Calculated properties

[DFT-r2SCAN] Cu3Te2 [P21/m], (20-1) surface: specific surface energy = 0.20 J m-2
[DFT-r2SCAN] V2ReOs [Fm-3m], (211) slab: specific surface energy = 3.42 J m-2
[DFT-r2SCAN] Ca3Cu4Sn4 [Immm], (011) slab: specific surface energy = 0.91 J m-2
[DFT-r2SCAN] Ac6NpO12 [R-3], (21-31) slab: specific surface energy = 0.81 J m-2
[DFT-r2SCAN] La7LuTa8O8N16 [Cm], (010) slab (remark: may be polar): specific surface energy = 1.91 J m-2
[r2SCAN+rVV10] LiHg2GaS4 [I-42m], (001) slab: specific surface energy = 0.37 J m-2
[DFT-r2SCAN] HfMoAl [Imma], (112) surface: specific surface energy = 2.32 J m-2
[r2SCAN+rVV10] Pd4Se [P-421c], (211) slab: specific surface energy = 1.51 J m-2
[r2SCAN+D4] PtHfTe4 [Pmn21], (001) slab: specific surface energy = 0.13 J m-2
[DFT-r2SCAN] hcp Hf [P63/mmc], (0001) slab: specific surface energy = 1.97 J m-2
[DFT-r2SCAN] CaPb(BO3)2 [R-3], (10-17) slab: specific surface energy = 0.91 J m-2
[DFT-r2SCAN] Sr16SbSi7O32 [P1], (010) slab: specific surface energy = 0.77 J m-2